DFT results

Zn4SeS3 [P-43m], As on S's site, an ordered alloy by r²SCAN → net atomic charge of As from Bader analysis, defect charge state +1 -0.43 e, net atomic charge of As from Bader analysis, defect charge state -1 -0.85 e